First-principles data

r2SCAN+rVV10 gives chlorine adatom on amorphous Ta₂O₅ with a surface OH density of 4.7 per nm² (coverage of 0.79 nm⁻²) (remark: not checked against measurements; one small patch, and a learned potential made the glass; the surface is metastable, as it has a lower form) a ΔE_ads (negative means binding) of -0.96 eV and a binding energy relative to ½ Cl₂ (negative = more stable than ½ Cl₂) of 0.35 eV.